DFT results

With HSE06 on r2SCAN geometries, we obtain for an O atom (bonded to 1 In, 1 Ga and 1 Zn; 3.09 Å from the defect) at an O vacancy holding one H (charge +1; as H on metal; the missing O was bonded to 1 In, 1 Ga and 2 Zn; nearest metals Ga at 1.9 Å, Zn at 2.0 Å, In at 2.3 Å, Zn at 2.6 Å and Ga at 3.5 Å) in low-density amorphous InGaZnO4 (5.53 g/cm³) (remark: such values missed their lab check; a learned potential made the glass) a ¹⁷O quadrupolar coupling constant C_Q of 5.30 MHz. With HSE06 on r2SCAN geometries, we obtain for an O atom (bonded to 1 In and 3 Zn; 2.51 Å from the defect) at an O vacancy holding two H (charge 0; as two H on metals; the missing O was bonded to 3 In and 1 Zn; nearest metals In at 2.1 Å, Zn at 2.1 Å, In at 2.2 Å, In at 2.6 Å and Zn at 2.9 Å) in amorphous In-Zn mixed oxide with a molar In-to-Zn ratio of 1:3 (remark: such values missed their lab check; a learned potential made the glass) a ¹⁷O quadrupolar coupling constant C_Q of 4.01 MHz.